Calculated properties

InAl3As4 (P-43m), Ir on Al's site, an ordered alloy | DD-RSH-CAM | distance from the Ir atom to its nearest neighbour, As (charge +2) 2.36 Å | displacement of the Ir atom from the lattice site (charge +2) 0.01 Å | distance from the Ir atom to its nearest neighbour, As (charge +1) 2.39 Å | displacement of the Ir atom from the lattice site (charge +1) 0.02 Å | distance from the Ir atom to its nearest neighbour, As (charge 0) 2.40 Å | displacement of the Ir atom from the lattice site (charge 0) 0.12 Å